First-principles data

- decomposition of surface-bound CH2CHCH2 to surface-bound CH2CCH2 and hydrogen adatom on Ir(211): optB88-vdW//rev-vdW-DF2 (remark: the same calculation in rev-vdW-DF2 missed its lab check) activation barrier relative to the adsorbed reactant 0.79 eV
- amorphous phase of In-Ga-Zn-O with 2:2:1 cation stoichiometry, O atom (bonded to 1 In, 2 Ga and 1 Zn; 3.64 Å from the defect) at interstitial H (charge -1; as a hydroxyl; nearest metals Ga at 2.3 Å, In at 2.7 Å, Ga at 2.9 Å, In at 2.9 Å and Ga at 2.9 Å): r2SCAN (remark: not checked against measurements; a learned potential made the glass; metals trap two of the electrons, and in HSE06 such forms are almost never as stable as charge +1; without the cell's charged background, about 0.2 eV higher per unit of positive charge; with the core hole its sign may differ) O 1s binding energy shift in the initial-state approximation, relative to the O mean in the pristine film 0.54 eV, defect-induced initial-state shift in the O 1s binding energy of the same atom 0.18 eV